| formula | system | method | remark | result |
|---|---|---|---|---|
| H/Si(110) | reaction Si2H6(g) + H* → Si2H5* + H2(g) (exchange with a surface group; the molecule's Si atom gives one of its own H atoms to the leaving group, and takes the surface's) at a surface Si atom, in-plane supercell area 1.25 nm² | transition-state theory on rev-vdW-DF2//r²SCAN+rVV10 | not checked against measurements | lg(r/s⁻¹) per free surface site, gas → TS, 1 Torr, 400 °C -9.5; lg(r/s⁻¹) per free surface site, gas → TS, 1 Torr, 600 °C -6.4; lg(r/s⁻¹) per free surface site, gas → TS, 1 Torr, 800 °C -4.3; lg(r/s⁻¹) per free surface site, gas → TS, 1 Torr, 1000 °C -2.9; lg(k/s⁻¹), adsorbed state → TS, at 400 °C -1.3 |
| α-cristobalite SiO₂(101) with 4.9 ≡Si-OH per nm² (one OH per surface Si bearing it) | etch step (*O)SiF3 + H2O(g) → *OH + SiF3(OH)(g) (H2O breaking the last Si-O back bond; once the site has reacted with 2 HF), 1.63 nm² slab cell | transition-state theory on r²SCAN+rVV10 | this method missed its lab check on barriers | log10 of the pseudo-first-order rate constant in s⁻¹ per free site, from the gas at 1 Torr and 25 °C -8.6; log10 of the pseudo-first-order rate constant in s⁻¹ per free site, from the gas at 1 Torr and 250 °C -4.2; log10 of the pseudo-first-order rate constant in s⁻¹ per free site, from the gas at 1 Torr and 600 °C -1.8; log10 of the rate coefficient in s⁻¹ for crossing the activation barrier from the adsorbed state, 25 °C -8.1; log10 of the rate coefficient in s⁻¹ for crossing the activation barrier from the adsorbed state, 250 °C 0.7; log10 of the rate coefficient in s⁻¹ for crossing the activation barrier from the adsorbed state, 600 °C 5.5 |
| hydrogen-passivated silicon (110) surface outside the reaction site | reaction Si2H6(g) → Si2H5* + H* (dissociative adsorption) at two bonded surface atoms (bare Ge and bare Ge), in-plane supercell area 1.25 nm² | transition-state theory on RPBE//r²SCAN+rVV10 | r2SCAN+rVV10 missed its lab check on barriers | lg(r/s⁻¹) per free surface site, gas → TS, 1 Torr, 400 °C -5.8; lg(r/s⁻¹) per free surface site, gas → TS, 1 Torr, 600 °C -4.0; lg(r/s⁻¹) per free surface site, gas → TS, 1 Torr, 800 °C -2.9; lg(r/s⁻¹) per free surface site, gas → TS, 1 Torr, 1000 °C -2.0 |
| Cl/Ge(110) | reaction SiCl2(g) + Cl* → SiCl3* (insertion in a surface bond) at a surface Ge atom, in-plane supercell area 1.36 nm² | transition-state theory on RPBE//r²SCAN+rVV10 | not checked against measurements; includes the strain of a crowded layer | lg(r/s⁻¹) per free surface site, gas → TS, 1 Torr, 300 °C -8.5; lg(r/s⁻¹) per free surface site, gas → TS, 1 Torr, 400 °C -7.1; lg(r/s⁻¹) per free surface site, gas → TS, 1 Torr, 500 °C -5.9 |